First-principles data

[DFT-LDA] GaAlBP3 in Cm: calculated VBM–CBM gap = 0.79 eV
[rVV10] Mn5FeCo4 in P4/mmm: magnetic moment = 1.88 μB per atom
[PBEsol+DMFT] Fe3Sn in P63/mmc, +1% biaxial strain in the (10-10) plane: largest paramagnetic-state d-shell local moment at long times = 1.768 Bohr magnetons, max. d-shell μ_inst = 2.305 Bohr magnetons
[DFT (PBEsol)] Fe5CoAl2 in Pbam, on the lattice of Fe5CoGa2: magnetic moment = 1.59 μB per atom
[WC] FeIn in P6/mmm, spins 120° order: DOS near EF (about ±0.2 eV) = 1.038 states/eV per atom, largest atomic spin magnetic moment = 1.929 Bohr magnetons, energy referenced to the calculation started from parallel spins = 235.0 meV per Fe atom
[EAM (force field)] ZrPtAu7 in Imm2: B0 = 146 GPa
[HSE06@PBE] GeSiO4 in C2221, +1.5% biaxial strain in the (010) plane, other dimensions held: calculated VBM–CBM gap = 6.31 eV
[r2SCAN+D3(BJ)] WNb2S6 in P-6m2, at 1.5 GPa: volumetric strain = -3.101 %
[DFT-LDA] 1T-VTe2 in P-3m1, -1.5% biaxial strain in the (0001) plane: magnetic moment = 0.00 μB per atom
[BEEF-vdW] PbCd2SSe2 in Imm2: atomic volume = 32.7 A^3/atom
[PET-OMAD-S (machine-learned potential)] MoCu in Pnma: atomic volume = 13.4 A^3/atom
[DFT (PBEsol)] CsKPdSi2 in P-6m2: calculated VBM–CBM gap = 0.48 eV
[r2SCAN+rVV10] Mn3NP in Cmcm, spins ferromagnetic: atomic volume = 10.8 A^3/atom
[PET-MAD-S 1.6 (machine-learned potential)] AgCuCl6 in P312: C44 = 10.74 GPa, polycrystalline Poisson's ratio ν (Hill average) = 0.366, polycrystalline longitudinal sound velocity = 3.791 km s⁻¹, transverse elastic wave velocity in the polycrystal = 1.744 km s⁻¹, Debye temperature from elastic constants = 210.4 K
[r2SCAN meta-GGA] HfZr3Mo2Si4 in Cm: crystal density = 7.396 g/cm^3, mean nearest-neighbor separation = 2.556 Å, lattice parameter a = 13.40 Å, b = 7.567 Å, c-axis length = 9.475 Å, angle β between the conventional lattice vectors a and c = 135.0 deg
[PET-OMat-S (machine-learned potential)] TaVCo4Mo2 in P-4m2 (remark: without LO-TO splitting): highest phonon wavenumber at q = 0 (without LO–TO splitting) = 245 cm^-1